{"compound": "F-43m BN(100) on P42/nmc Zn3P2(001)", "method": "r2SCAN+rVV10 with HSE06 band edges", "valence offset (film less substrate) [eV]": -2.71, "conduction offset (film less substrate) [eV]": 1.91}
{"compound": "Fm-3m RbCl(100) on R-3c GaF3(10-11), fit 2", "method": "r2SCAN+rVV10 with HSE06 band edges", "valence offset (film less substrate) [eV]": 4.21, "conduction offset (film less substrate) [eV]": 2.74}
{"compound": "I4/mcm RbN3(101) on I41/amd YPO4(110)", "method": "r2SCAN+rVV10", "work of separation [J/m²]": 0.763, "shortest distance across [Å]": 2.36, "interface dipole [eV]": -1.75}
{"compound": "P21/m HfS3(001) on Ibam SiS2(110)", "method": "r2SCAN+rVV10", "work of separation [J/m²]": 0.175, "shortest distance across [Å]": 3.39, "interface dipole [eV]": -0.0215}
{"compound": "AlAs/In0.8125Al0.0625Ga0.125P on In0.8125Al0.1875P(001)", "method": "HSE06 with spin–orbit coupling", "electron barrier from the first layer into the second [eV]": -0.216, "hole barrier from the first layer into the second [eV]": 0.0480, "calculated first layer's gap [eV]": 1.77, "calculated second layer's gap [eV]": 1.60}
{"compound": "P63/mmc Re(0001) on I4/mmm Ba2ZrO4(110)", "method": "r2SCAN+rVV10", "remark": "this method failed a lab check: work of separation", "work of separation [J/m²]": 1.47}
{"compound": "NiAl(110) bonded to YOF(0001) (rhombohedral oxyfluoride type)", "method": "r2SCAN+rVV10 with HSE06 band edges", "electron barrier [eV]": 2.54}
{"compound": "Al0.125Ga0.875As0.8125P0.1875/GaAs on GaAs(001)", "method": "HSE06 with spin–orbit coupling", "electron barrier from the first layer into the second [eV]": -0.161, "hole barrier from the first layer into the second [eV]": -0.131, "calculated first layer's gap [eV]": 1.60, "calculated second layer's gap [eV]": 1.30}